Calculated properties

When Ga$_{3}$AsSe$_{3}$ [#8] is calculated with r2SCAN meta-GGA, the powder SHG coefficient is 43.7 pm/V, the maximum SHG coefficient d for parallel pump and harmonic polarizations is 67.3 pm/V and the Miller's ratio is 0.130 pm/V.
When Ag$_{2}$S$_{3}$ [#43] is calculated with r2SCAN meta-GGA, the powder SHG coefficient is 27.6 pm/V, the maximum SHG coefficient d for parallel pump and harmonic polarizations is 48.8 pm/V and the Miller's ratio is 0.122 pm/V.